Calculated properties

compound	case	functional	remark	ZPE correction to Ea,fwd with ordinary hydrogen (protium) [eV]	zero-point vibrational energy (ZPVE) correction to the forward barrier height, deuterium case [eV]	zero-point vibrational energy correction to the reverse activation barrier, ordinary hydrogen (¹H) [eV]	ZPVE correction to the reverse reaction barrier with D [eV]	reaction ZPE change, products minus reactants, with ¹H [eV]	ZPE correction to the reaction energy (D) [eV]
Si dangling bond (backed by three O) near the interface of SiO2 on Si(001) under 1.5% biaxial tension	3.6 Å into the amorphous SiO2 from interface 2, total charge 0, reaction: Si• + H2 → Si-H + H	r2SCAN meta-GGA	one path at one site in one model; only H's modes are counted; the same calculation in HSE06 missed its lab check	-0.119	-0.084	-0.062	-0.044	-0.057	-0.040
O vacancy in the near-interface region of SiO2 on strained Si0.5Ge0.5(001) (matched to Si)	0.9 Å into the Si0.5Ge0.5 from interface 1, total charge 0, reaction: Si-Si + H2 → Si-H + H-Si	r2SCAN meta-GGA	one path at one site in one model; the reactants have a lower arrangement; only H's modes are counted; not checked against measurements	-0.018	-0.013	-0.080	-0.056	0.061	0.043
O-vacancy defect near the interface of an amorphous HfO2 film on amorphous SiO2	1.2 Å into the amorphous HfO2 from interface 1, total charge +2, reaction: H in the O vacancy + H on a nearby anion → the vacancy + H2	r2SCAN meta-GGA	one path at one site in one model; an end point may not be fully relaxed; may include a change elsewhere in the stack; the path dips below its start; the reactants have a lower arrangement; only H's modes are counted; not checked against measurements	-0.145	-0.103	-0.040	-0.028	-0.105	-0.074
regular Si-N bond near the interface of Si3N4 on the polar faces of GaN	1.1 Å into the amorphous Si3N4 from interface 2, the N face, (000-1), of GaN against Si3N4, total charge 0, reaction: Si-N + H2 → Si-H + H-N	r2SCAN meta-GGA	one path at one site in one model; the bonds that change differ from those named; only H's modes are counted; not checked against measurements	0.054	0.038	-0.093	-0.066	0.148	0.104
O-vacancy defect near the interface of an amorphous Al2O3 film on amorphous InGaZnO4	1.6 Å into the amorphous InGaZnO4 from interface 2, total charge +1, reaction: H in the O vacancy → the vacancy + H on a nearby anion	r2SCAN meta-GGA	one path at one site in one model; the products have a lower arrangement; only H's modes are counted; not checked against measurements	-0.054	-0.038	-0.179	-0.127	0.125	0.088
dangling bond of Si3≡Si• type near the Si(001)/Si2N2O interface	1.0 Å into the Si from interface 2, total charge 0, reaction: Si-H + H2O → Si-OH + H2	r2SCAN meta-GGA	one path at one site in one model; the bonds that change differ from those named; only H's modes are counted; not checked against measurements	-0.147	-0.104	-0.037	-0.027	-0.110	-0.078
unsaturated Ge bond with Ge_2Si back-bonds near the SiO2/Si0.25Ge0.75(001) interface, Si0.25Ge0.75 being strain-free	0.5 Å into the Si0.25Ge0.75 from interface 2, total charge 0, reaction: Ge• + H2O → Ge-OH + H	r2SCAN meta-GGA	one path at one site in one model; the released atom ends up bonded, not free; only H's modes are counted; not checked against measurements	-0.209	-0.148	-0.105	-0.074	-0.104	-0.074
O-vacancy defect near the interface of an amorphous HfO2 film on amorphous In3GaZn2O8	6.0 Å into the amorphous HfO2 from interface 2, total charge +1, reaction: H in the O vacancy → the vacancy + H on a nearby anion	r2SCAN meta-GGA	one path at one site in one model; may include a change elsewhere in the stack; a lower spin state wasn't relaxed; only H's modes are counted; not checked against measurements	-0.047	-0.033	-0.149	-0.106	0.102	0.072
a Si dangling bond (backed by two Si and one O) near the interface of HfO2/SiO2 on Si(001)	0.6 Å into the Si from interface 1, the upper (001) face of Si against SiO2, total charge 0, reaction: Si• + HF → Si-F + H	r2SCAN meta-GGA	one path at one site in one model; the released atom ends up bonded, not free; only H's modes are counted; not checked against measurements	-0.193	-0.136	-0.092	-0.065	-0.100	-0.071
an O vacancy near the interface of amorphous SiO2 on amorphous InGaZnO4	6.3 Å into the amorphous InGaZnO4 from interface 2, total charge 0, reaction: the O vacancy + H2 → 2 H on its cations	r2SCAN meta-GGA	one path at one site in one model; the products have a lower arrangement; only H's modes are counted, with one too many at the saddle; not checked against measurements	-0.095	-0.067	-0.101	-0.071	0.006	0.004
normal O site near the interface of an amorphous Al2O3 film on amorphous InGa3Zn2O8	6.5 Å into the amorphous InGa3Zn2O8 from interface 2, total charge +1, reaction: O-H → H on another O, sought towards the channel's middle	r2SCAN meta-GGA	one path at one site in one model; the reactants have a lower arrangement; only H's modes are counted; not checked against measurements	-0.140	-0.099	-0.141	-0.099	0.000	0.000
regular Ga-O bond near the interface of amorphous SiO2 on β-Ga2O3(010)	1.5 Å into the β-Ga2O3 from interface 1, total charge 0, reaction: Ga-O + H2 → Ga-H + H-O	r2SCAN meta-GGA	one path at one site in one model; only H's modes are counted; not checked against measurements	0.017	0.012	-0.019	-0.013	0.036	0.025
As DB with one Al, one Ga and one In back bond near the Al2O3/As-terminated In0.5Ga0.5As(001) interface	1.0 Å into the In0.5Ga0.5As from interface 2, the lower As-terminated (001) face of In0.5Ga0.5As against Al2O3, total charge +1, reaction: As-H → bare As + H in a nearby bond	r2SCAN meta-GGA	one path at one site in one model; the bonds that change differ from those named; an end point may not be fully relaxed; more than one step, with one saddle converged; the path dips below its start; the products have a lower arrangement; only H's modes are counted; not checked against measurements	-0.102	-0.072	-0.083	-0.059	-0.019	-0.013
an As dangling bond (backed by two Ga and one As) near the interface of Al2O3 on As-terminated GaAs(001)	1.6 Å into the GaAs from interface 2, the lower As-terminated (001) face of GaAs against Al2O3, total charge 0, reaction: As-H → bare As + H in a nearby bond	r2SCAN meta-GGA	one path at one site in one model; a route with other bond changes is lower; the bonds that change differ from those named; only H's modes are counted; not checked against measurements	-0.090	-0.064	-0.099	-0.070	0.009	0.006
unsaturated Si bond with three Si back-bonds near the SiO2/Si0.75Ge0.25(001) interface, Si0.75Ge0.25 being strained to Si	0.8 Å into the Si0.75Ge0.25 from interface 2, total charge +1, reaction: Si-H + H on an anion → bare Si + H2	r2SCAN meta-GGA	one path at one site in one model; the H2 is bound to the site; the reactants have a lower arrangement; only H's modes are counted; the same calculation in HSE06 missed its lab check	-0.118	-0.084	0.004	0.003	-0.122	-0.086
Si• with Ge, O and Si back bonds near the interface of HfO2/SiO2 on Si0.75Ge0.25(001) coherently strained to Si	0.6 Å into the Si0.75Ge0.25 from interface 1, the upper (001) face of Si0.75Ge0.25 against SiO2, total charge +1, reaction: Si-H → bare Si + H in a nearby bond	r2SCAN meta-GGA	one path at one site in one model; only H's modes are counted; the same calculation in HSE06 missed its lab check	-0.077	-0.055	-0.060	-0.042	-0.018	-0.012
an N dangling bond (backed by three Ga) near the interface of Al2O3 on Al0.25Ga0.75N(0001)	1.0 Å into the Al0.25Ga0.75N from interface 2, the N face, (000-1), of Al0.25Ga0.75N against Al2O3, total charge +1, reaction: among the atoms of N-H + H on an anion, a step that breaks N-H and O-H and forms N-H and O-H	r2SCAN meta-GGA	one path at one site in one model; a more direct path may be much lower; a higher saddle may be missing; only H's modes are counted; not checked against measurements	-0.038	-0.027	-0.038	-0.027	0.000	0.000
near-interface regular Si-Si bond in Si4O5N2 on Si(001)	0.1 Å into the amorphous Si4O5N2 from interface 2, total charge 0, reaction: Si-Si + H2 → Si-H + H-Si	r2SCAN meta-GGA	one path at one site in one model; more than one step, with one saddle converged; only H's modes are counted; not checked against measurements	-0.031	-0.022	-0.147	-0.104	0.116	0.082
a regular C-C bond near the interface of SiO2 on the polar faces of 4H-SiC (model 4)	1.1 Å into the 4H-SiC from interface 1, the Si face, (0001), of 4H-SiC against SiO2, total charge 0, reaction: C-C + NH3 → C-NH2 + H-C	r2SCAN meta-GGA	one path at one site in one model; only H's modes are counted, with one too many at the saddle; not checked against measurements	-0.004	-0.003	0.036	0.025	-0.040	-0.028
regular In-O bond near the a-HfO2/a-In2O3 interface	0.5 Å into the amorphous In2O3 from interface 1, total charge 0, reaction: among the atoms of In-O + H2, a step that breaks In-O, In-O, In-O, In-O, In-O, In-O and H-H and forms In-O, In-O, In-O, In-H, In-H, In-O, In-O, In-O and O-H	r2SCAN meta-GGA	one path at one site in one model; a more direct path may be much lower; only H's modes are counted; not checked against measurements	-0.029	-0.020	-0.078	-0.055	0.049	0.035
an O vacancy near the interface of amorphous HfO2 on amorphous InGaZn4O7	1.0 Å into the amorphous HfO2 from interface 1, total charge +2, reaction: H in the O vacancy + H on a nearby anion → the vacancy + H2	r2SCAN meta-GGA	one path at one site in one model; only H's modes are counted; not checked against measurements	-0.104	-0.073	-0.041	-0.029	-0.062	-0.044
an O vacancy near the interface of Hf0.5Zr0.5O2/SiO2 on Si(001)	4.6 Å into the amorphous Hf0.5Zr0.5O2 from interface 2, the first interface of SiO2 with Hf0.5Zr0.5O2, total charge +1, reaction: H in the O vacancy → the vacancy + H on a nearby anion	r2SCAN meta-GGA	one path at one site in one model; an end point may not be fully relaxed; the reactants have a lower arrangement; the end differs between HSE06 and r2SCAN; only H's modes are counted; not checked against measurements	-0.048	-0.034	-0.158	-0.111	0.110	0.078
Si2=N• dangling bond near the Si3N4/polar Al0.25Ga0.75N interfaces	1.8 Å into the amorphous Si3N4 from interface 2, the N face, (000-1), of Al0.25Ga0.75N against Si3N4, total charge 0, reaction: among the atoms of N• + H2, a step that breaks N-H and N-H and forms N-Si, N-H and Si-H	r2SCAN meta-GGA	one path at one site in one model; a more direct path may be much lower; the products have a lower arrangement; only H's modes are counted; not checked against measurements	-0.153	-0.109	-0.044	-0.031	-0.109	-0.077
dangling bond of Ge3≡Ge• type near the Ge(001)/GeO2 interface	0.9 Å into the Ge from interface 1, total charge -1, reaction: Ge-H + H in a bond of the channel → bare Ge + H2	r2SCAN meta-GGA	one path at one site in one model; the bonds that change differ from those named; only H's modes are counted; not checked against measurements	-0.096	-0.068	-0.055	-0.039	-0.041	-0.029